Mo3C2P (space group R32), neutral C vacancy, 24-atom cell
functional: PBE
mean radial shift ⟨Δr⟩ of the defect's first neighbours (negative if inward): 0.074 Å
largest displacement of a host atom: 0.102 Å

beta-trisilicon tetranitride, neutral N vacancy (V_N) (site 1 of 2), 28 atoms per supercell
functional: PBE
mean radial shift ⟨Δr⟩ of the defect's first neighbours (negative if inward): -0.079 Å
largest displacement of a host atom: 0.081 Å

tetradymite-type Sb₂SeTe₂ (space group R3̄m, #166), neutral Sb vacancy (V_Sb), 35 atoms per supercell
functional: PBE+D3(BJ)
mean radial shift ⟨Δr⟩ of the defect's first neighbours (negative if inward): -0.018 Å
largest displacement of a host atom: 0.097 Å

PtBi2 (space group I4/mmm), neutral Pt vacancy, 27-atom cell
functional: PBEsol
mean radial shift ⟨Δr⟩ of the defect's first neighbours (negative if inward): 0.028 Å
largest displacement of a host atom: 0.187 Å